Calculated properties

Compound & Space group & System & Theory & Remark & Result \\
\hline
alpha-quartz O$_2$Si & - & nearest-neighbor C$_{Si}$–Ge$_{Si}$ pair, charge 0, C1 symmetry, local vibrational mode: the 4th highest of 5, in a phonon gap & r2SCAN meta-GGA & - & share of the mode's kinetic energy (on an O 1.40 Å from the defect's C, the lower in share of 2 such) 0.03; share of the mode's kinetic energy (on a nearby Si, the 3rd highest in share of 3 such) 0.03; angle of the motion from the c axis (for the defect's C) 71 degrees \\
N migration at Ru(0001) (toward the bulk) & - & 1.7 N atoms per nm², from the lowest-energy adsorption site to the lowest-energy subsurface site at depth ≤ 2.15 Å & BEEF-vdW on rescaled rev-vdW-DF2 geometries & - & overall barrier (without zero-point energy) 2.70 eV \\
amorphous InGaZnO_x (In/Ga/Zn molar ratio 3/1/1) & - & Ga atom (bonded to 4 O; 3.59 Å from the defect) at an O vacancy holding one H (charge -1; as H on metal; the missing O was bonded to 2 In and 2 Zn; nearest metals Zn at 2.0 Å, In at 2.3 Å, In at 2.4 Å, Ga at 2.5 Å and Zn at 2.6 Å) & LAK on r2SCAN geometries & such values missed their lab check; a learned potential made the glass; it may ionize in a larger cell; metals trap two of the electrons, and in HSE06 such forms are almost never as stable as charge +1 & quadrupole coupling C_Q of ⁷¹Ga -13.2 MHz \\
aqueous cleavage of the Si-O bond of Si(OH)3-OAl(OH)3⁻ (a cluster model of a silicate of Al) by HF & - & 3 added explicit waters, c(etchant) = 1 mol/L, along the associative path & PBE0-D3(BJ)/SMD//B3LYP-D4 & this method missed its lab check; includes the metal's uptake of water; the metal may hold too few waters; forms with a further bridge, which can be much lower, were left out & Gibbs energy of the reactant complex relative to the separated reactants (25 °C) -8.4 kJ/mol; Gibbs energy of the first transition state relative to the separated reactants (Si-F forms, 25 °C) 43.9 kJ/mol; Gibbs energy of the first intermediate relative to the separated reactants (adduct, 25 °C) 38.9 kJ/mol; Gibbs energy of the second transition state relative to the separated reactants (2 H transfers, 25 °C) 55.7 kJ/mol; Gibbs energy of the second intermediate relative to the separated reactants (adduct, 25 °C) 19.7 kJ/mol; Gibbs energy of the third transition state relative to the separated reactants (Si-O breaks, 25 °C) 25.3 kJ/mol \\
substitutional N at the O site in a-InGaZnO with In:Ga:Zn = 1:4:1 & - & at an O site with original Ga–O bond lengths of 1.88, 1.89 and 2.00 Å, E$_F$ at the CBM, referenced to ½N$_2$ and ½O$_2$ & HSE06 hybrid DFT & a learned potential made the glass; not checked against measurements, and a related check on crystals missed; one site in one model; may include the glass's own relaxation; includes a lasting rearrangement of the glass & formation energy (charge +1) 6.32 eV \\
thermal ALD of Al3Ti on Al-terminated Al3Ti(110) from TiCl4, then Al(CH3)3, then H2 & - & doses: 10 Pa for 2 s then 100 Pa for 10 s then 100 Pa for 10 s, with 5 s purges & a mean-field microkinetic model on r2SCAN+rVV10//rev-vdW-DF2 (worse than guessing on published processes) & this model missed its lab check; saturation is unsure, as dense layers rebuild the surface; no growth of Al3Ti, with solid TiC favoured; that may be false, as this functional puts deposition too far uphill; not yet steady & net Al growth per cycle (100 °C) 0.00 atoms/nm²; net Ti growth per cycle (100 °C) 0.029 atoms/nm² \\
second intermediate in the aqueous cleavage of the Si-N bond of Si(OH)3-NHSiH3 (a cluster model of silicon nitride) by OH⁻ with N(CH3)4⁺ & - & 3 further explicit waters, etchant at 1 mol/L, its parts already together, associative path; at this point: adduct & B3LYP-D4/C-PCM & - & Si-N distance (bond to the leaving group) 2.074 Å \\
polar orthorhombic (Pca21) HfO$_2$ with Ca on 3.12% of the cation sites and compensating vacancies on 1.56% of the O sites & - & (111) film, in-plane biaxial strain +3%, a single quasi-random Hf$_{31}$CaO$_{63}$ configuration & r2SCAN+rVV10 & - & volume per cation site 34.37 Å³; mean polar displacement of the anions from their fluorite sites 0.237 Å; mean in-plane stress (positive if tensile) 8.9 GPa \\
clean tantalum (110) surface & - & ordered monolayer of the carboxylic acid C19H38O2 (R-COOH → RCOO* + ½ H2, R = octadecyl), 5.21 molecules/nm², 2 per cell & r2SCAN+rVV10 on rev-vdW-DF2 geometries & this kind of calculation missed its lab check; such changes were mostly too negative; a carboxylate has bent over, and binds through its carbon too & change in work function on coating -1.72 eV \\
gaseous AsOCl2 & - & name: dichlorooxoarsenic & binary-encounter-Bethe (BEB) theory on Hartree-Fock orbitals with an ωB97M-V threshold & not checked against measurements; its ionization threshold is unsure & electron-impact ionization rate coefficient (Maxwellian electrons, kT = 2 eV) 1.3e-16 m³/s; electron-impact ionization rate coefficient (Maxwellian electrons, kT = 3 eV) 1.4e-15 m³/s; electron-impact ionization rate coefficient (Maxwellian electrons, kT = 5 eV) 1.1e-14 m³/s; electron-impact ionization rate coefficient (Maxwellian electrons, kT = 10 eV) 6.3e-14 m³/s \\
4H-CSi & - & Mo$_{Si}$, Si_k site, net magnetic moment 0 μB when the charge is +2 and 1 μB when it is +1 & DD-r2SCAN & - & transition level above valence band (+2/+1) 0.64 eV; transition level below conduction band (+2/+1) 2.86 eV \\
amorphous Ga-Zn oxide (Ga:Zn = 5:1) & - & H atom (neighbours Ga at 1.62 Å (which has 3 O), Zn at 1.79 Å (3 O); nearest O at 2.58 and 2.61 Å) at an O vacancy holding one H (charge 0; as H on metal; the missing O was bonded to 2 Ga and 1 Zn; nearest metals Ga at 1.8 Å, Ga at 2.0 Å, Zn at 2.4 Å, Ga at 3.1 Å and Ga at 3.1 Å) & HSE06 on r2SCAN geometries & a learned potential made the glass; this form is never the stable one in HSE06 & net s spin on the atom (in its PAW sphere) 0.001 electrons \\
polar orthorhombic (Pca21) ZrO2 with Se on 1.56% of the anion sites & - & Zr$_{32}$O$_{63}$Se supercell, cell shape and volume relaxed to zero stress & r2SCAN meta-GGA & not checked against measurements & lattice constant a 5.309 Å; lattice constant b 5.097 Å; lattice constant c 5.111 Å \\
elementary step CH$_3$C(O)O* + * → CH$_3$CO* + O* on Ir(111) & - & - & r2SCAN+rVV10//rev-vdW-DF2 & not checked against measurements & reaction energy (each species adsorbed separately) 0.37 eV \\
tetragonal P42/nmc Hf$_{0.5}$Zr$_{0.5}$O$_2$ with Lu substituting 6.25% of the cation sites and charge-compensating vacancies on 1.56% of the O sites & - & on a (001) polar-phase template at 0% epitaxial strain, in its own energetically favored orientation, one Hf$_{15}$Zr$_{15}$Lu$_2$O$_{63}$ quasirandom configuration & r2SCAN meta-GGA & the same calculation in r2SCAN+rVV10 missed its lab check; the tetragonal cell is distorted, and is tetragonal only on average & mean static permittivity (at fixed strain) 48.3; static permittivity normal to the film (at fixed strain, with its fourfold axis in the film's plane) 61.0; lowest principal static permittivity (at fixed strain) 20.6; middle principal static permittivity (at fixed strain) 39.0; highest principal static permittivity (at fixed strain) 85.4 \\
bare W(110) surface & - & Si atom (in Cl2HSi; bonded to H and 2 Cl, and to 4 W of the surface) of reacted SiHCl3 (split into Cl2HSi (on W) and Cl (on W)), adsorbate coverage of 0.88 per nm² & r2SCAN+rVV10 & other products may be lower & bond length Si-H 1.69 Å; shortest bond length Si-Cl 2.06 Å; longest bond length Si-Cl 2.29 Å; shortest bond length Si-W (to the surface) 2.48 Å; longest bond length Si-W (to the surface) 2.98 Å; height above the adsorbate-free surface's top heavy atom 1.9 Å \\
CoSi & P2$_1$3 & Mg$_{Co}$ & RPBE + defect scattering theory & not checked against measurements; only the initial slope, as a whole at.% may add far less; may not be converged with the cell's size & residual resistivity in the dilute limit 660 μΩ cm per at.% \\
Pt3Ge2 & Cmcm & r2SCAN structure, axes a < c < b & r2SCAN + Boltzmann transport with a constant mean free path & not checked against measurements & transverse orbital magnetoresistance Δρ/ρ (averaged over three axes, with field times mean free path at 100 T nm) 1.6 %; transverse orbital magnetoresistance Δρ/ρ (averaged over three axes, with field times mean free path at 1000 T nm) 40 %; longitudinal orbital magnetoresistance Δρ/ρ (averaged over three axes, with field times mean free path at 100 T nm) 1.1 %; longitudinal orbital magnetoresistance Δρ/ρ (averaged over three axes, with field times mean free path at 1000 T nm) 23 % \\
bare m-HfO$_2$($\bar{1}$11) surface & - & etch step *HfBr + HBr(g) → *HfBr-Br + H (on 1 O) (HBr splitting its H-Br bond; once the site has reacted with 1 HBr), 1.31 nm² supercell & RPBE//r2SCAN+rVV10 & not checked against measurements; the saddle may be that of another motion & activation barrier (from an intermediate) 0.37 eV; transition-state energy (relative to the separated reactants) 0.12 eV \\
the reaction Mo(cyclo[CCHCHCHCHCH])* → Mo* + cyclo[CCHCHCHCHCH]* on Si-terminated tetragonal MoSi2(112) & - & - & optB88-vdW//rev-vdW-DF2 & this method puts whole depositions too far uphill & reaction energy (each species adsorbed separately) 1.35 eV \\
trigonal Te & P3121 & interstitial Li & r2SCAN+rVV10 with HSE06 band edges + a hydrogenic model with r2SCAN's band mass & an unsure finite-size correction; a lower state may be missing; spin-orbit coupling matters here, and is left out; this method missed its lab check & transition level above valence band (+1/0) 0.61 eV; transition level below conduction band (+1/0) 0.00 eV \\
rutile GeO$_2$ & P4$_2$/mnm & nearest-neighbor V$_{O}$–V$_{O}$ pair, charge-state-specific ground-state geometry & HSE06 hybrid DFT & the supercell may bias an open shell's anisotropy; it may have changed its form; not checked against measurements & transition level above the valence band top at +2% biaxial strain in the (001) plane (+1/0) 3.105 eV \\
adsorbed layer of N atoms on Si-terminated C54-TiSi$_2$(111) & - & supercell area of 1.36 nm² & r2SCAN+rVV10//rev-vdW-DF2 & not checked against measurements & mean formation energy per adsorbate (0.7 per nm², against N2(g)) -1.25 eV; mean formation energy per adsorbate (2.2 per nm², against N2(g)) -1.36 eV; mean formation energy per adsorbate (4.4 per nm², against N2(g)) -1.39 eV \\
reaction [Cu(H$_2$O)$_6$]²⁺(aq) + F⁻(aq) ⇌ [CuF(H$_2$O)$_5$]⁺(aq) + H$_2$O & - & - & r2SCAN-D4/SMD//B3LYP-D4 with 12 explicit outer waters & the same calculation in ωB97M-V/SMD missed its lab check; the method's mean absolute error on like measurements is 1.9 log units & log10 of the binding constant at 25 °C 2.8 \\